Calculated properties

When tetragonal lutetium tantalate (P-4m2) is calculated with rSCAN, the mh* (harmonic average over directions) is 1.451 m_0.

When hexagonal ZrSiC2 (P63mc) (-1% biaxial strain parallel to (10-10)) is calculated with DFT-PBEsol (remark: doubtful: the k-points may have missed a band edge, or a crossing of bands), the mh* (harmonic average over directions) is 0.235 m_0.

We ran GLLB-SC on PbTiO2S (P4/mmm) and found that its mh* (harmonic average over directions) is 0.168 m_0.

We ran DFT-PBE on monoclinic lead pyrophosphate (P21/c) (+1.5% biaxial strain parallel to (001)) (remark: doubtful) and found that its mh* (harmonic average over directions) is 1.315 m_0.

We ran DFT (LDA) on hexagonal Ca2H3PO6 (P-62m) ([0001] axis strained by +3.6%, remaining dimensions unchanged) (remark: doubtful) and found that its mh* (harmonic average over directions) is 1.369 m_0.

When GaAlN2 (P3m1) (+1.5% biaxial strain in the (0001) plane) is calculated with GLLB-SC, the mh* (harmonic average over directions) is 0.595 m_0.

When Ni2Ti2N3F3 (R3) (-1% biaxial strain in the (0001) plane) is calculated with DFT-PBE (remark: doubtful: the gap is so narrow that the bands may be inverted), the mh* (harmonic average over directions) is 5.215 m_0.

When rhombohedral RbLi6BiO6 (R-3m) (in the unit cell of KLi6BiO6) is calculated with DFT-PBE, the mh* (harmonic average over directions) is 1.709 m_0.

We ran DFT-PBEsol on rhombohedral Li7NbO6 (R3) (+2% biaxial strain parallel to (0001)) and found that its mh* (harmonic average over directions) is 1.194 m_0, its elastic strain energy is 3.842 meV atom⁻¹ and its ⟨σ∥⟩ (tension positive) is 3.264 GPa.

We ran DFT (LDA) on rhombohedral InScZnO4 (R3m) ((0001) in-plane biaxial strain of +2%, no out-of-plane cell relaxation) (remark: doubtful) and found that its mh* (harmonic average over directions) is 0.766 m_0.

When orthorhombic MgGeO2 (Cmc21) is calculated with rev-vdW-DF2, the mh* (harmonic average over directions) is 0.968 m_0.

When trigonal ordered Mg2Ge0.5Si0.5O4 (P3m1) is calculated with DFT-r2SCAN, the mh* (harmonic average over directions) is 3.845 m_0.

We ran DFT-PBE on a two-dimensional structure of ordered HfSnTe0.5S1.5Se2 (under an in-plane biaxial strain of +2%) and found that its mh* (harmonic average over directions) is 0.374 m_0, its elastic strain energy is 5.457 meV atom⁻¹ and its average in-plane stress σ2D (+ tensile, − compressive) is 1.039 N/m.

When orthorhombic Pb3ZrTi2O9 (Pmm2) (-2% biaxial strain parallel to (100)) is calculated with DFT-r2SCAN, the mh* (harmonic average over directions) is 0.502 m_0, the elastic strain energy is 7.096 meV atom⁻¹ and the ⟨σ∥⟩ (tension positive) is -4.144 GPa.

When Sc2InGaO6 (R3) (+2.4% uniaxial strain along [11-20], other dimensions held) is calculated with DFT-PBEsol (remark: doubtful), the mh* (harmonic average over directions) is 1.443 m_0 and the elastic strain energy is 5.854 meV atom⁻¹.

When monoclinic cesium dihydrogen phosphate (P21/m) (-0.75% biaxial strain parallel to (001)) is calculated with revPBE+D3(BJ) (remark: doubtful), the mh* (harmonic average over directions) is 5.958 m_0.